DFT results

| Crystal | Case | Functional | Remark | Result |
|---|---|---|---|---|
| the gas-phase reaction La(OEt)3 → La(OH)(OEt)2 + C2H4 | - | r2SCAN-D4//PBE0-D3(BJ) | not checked against measurements | ΔH_rxn at 298 K 66.3 kJ mol⁻¹ |
| the gas-phase reaction AlH(CH3)2 → Al(CH3) + CH4 | - | ωB97M(2)//PBE0-D3(BJ) | not checked against measurements | Δ_rH(298 K) 99.8 kJ mol⁻¹ |
| gas-phase reaction Al(CH3CH(CH2)CH3)I2 → Al(CH3CH(CH2)CH3)I + I | - | PBE0-D3(BJ) | not checked against measurements | Δ_rH(298 K) 332.9 kJ mol⁻¹; molar reaction entropy at 298 K, 1 bar 133 J/(mol K) |
| the gas-phase reaction B(iBu)3 → BH(iBu)2 + Me2C=CH2 | - | r2SCAN-D4//PBE0-D3(BJ) | not checked against measurements | ΔH_rxn at 298 K 113.9 kJ mol⁻¹ |
| gas-phase reaction Cd(NEt2)2 → CdH(NEt2) + EtN=CHMe | - | ωB97M-V//PBE0-D3(BJ) | not checked against measurements | ΔH_rxn at 298 K 53.5 kJ mol⁻¹; ΔG_rxn at 298 K and 1 bar 1 kJ mol⁻¹; ΔG_rxn at 500 K and 1 bar -39 kJ mol⁻¹; ΔG_rxn at 700 K and 1 bar -78 kJ mol⁻¹ |
| HfCl4 + SiH2 → Hf(SiH2Cl)Cl3 (insertion, gas phase) | - | ωB97M-V//ωB97X-D3(BJ) | this method missed its lab check on transition metals' reaction enthalpies; the bond is only partly broken in the product | Δ_rH(298 K) -120.3 kJ mol⁻¹; Δ_rG(100 °C, 1 bar) -67.1 kJ mol⁻¹; Δ_rG(200 °C, 1 bar) -52.4 kJ mol⁻¹; Δ_rG(300 °C, 1 bar) -37.8 kJ mol⁻¹; Δ_rG(400 °C, 1 bar) -23.3 kJ mol⁻¹ |
| gas-phase ligand-exchange reaction WOF4 + SiH2Cl2 → WOClF3 + SiH2ClF | - | CCSD(T)//ωB97X-D3(BJ) | not checked against measurements | Δ_rH(298 K) -23.6 kJ mol⁻¹ |
| protonolysis reaction NbF5 + (CH3)3CNH2 → Nb((CH3)3CNH)F4 + HF in the gas phase | - | r2SCAN-D4//ωB97X-D3(BJ) | the same calculation in ωB97M-V missed its lab check on transition metals' reaction enthalpies | Δ_rH(298 K) 55.6 kJ mol⁻¹ |
| gas-phase oxidative-addition pathway from Pt(PF3)3 + Si2H6 to Pt(SiH3)2(PF3)3 | - | r2SCAN-D4//ωB97X-D3(BJ) | the same calculation in ωB97M-V missed its lab check on transition metals' reaction enthalpies; the path may end in a higher isomer of the product | Δ_rH(298 K) -95.5 kJ mol⁻¹ |
| gas-phase reaction Mo(CH2CHCH2)Cp(CO)2 → MoCp(CO)2 + CH2CHCH2 | - | r2SCAN+rVV10//PBE0-D3(BJ) | not checked against measurements; a ground state's spin is unsure | Δ_rH(298 K) 319.8 kJ mol⁻¹ |
| the gas-phase silylation Al(CH3)3 + SiH2Cl2 → Al(SiHCl2)(CH3)2 + CH4 | - | PW6B95-D3(BJ)//ωB97X-D3(BJ) | not checked against measurements | Δ_rH(298 K) -13.8 kJ mol⁻¹ |
| the gas-phase reaction SrCp2 + H2O → SrCp(OH) + CpH | - | CCSD(T)//PBE0-D3(BJ) | not checked against measurements | ΔH_rxn at 298 K 68.6 kJ mol⁻¹ |
| gas-phase reaction WO2F → WOF + O | - | ωB97M-V//PBE0-D3(BJ) | not checked against measurements | Δ_rH(298 K) 671.3 kJ mol⁻¹ |
| gas-phase reaction Al(CH3CH(CH2)CH3)2F → Al(CH3CH(CH2)CH3)F + CH3CH(CH2)CH3 | - | ωB97M(2)//PBE0-D3(BJ) | not checked against measurements | Δ_rH(298 K) 333.8 kJ mol⁻¹ |
| the gas-phase reaction SiMe3(OiPr) → SiMe3(OH) + propene | - | PBE0-D3(BJ) | not checked against measurements | ΔH_rxn at 298 K 70.1 kJ mol⁻¹; ΔS of reaction at T = 298 K and p = 1 bar 182 J/(mol K) |
| gas-phase reaction Co(MeCp)(cod) + H2 → CoH(cod) + MeCpH | cod: 1,5-cyclooctadiene | PBE0-D3(BJ) | not checked against measurements; a ground state's spin is unsure | ΔH_rxn at 298 K 193.1 kJ mol⁻¹; ΔS of reaction at T = 298 K and p = 1 bar 116 J/(mol K) |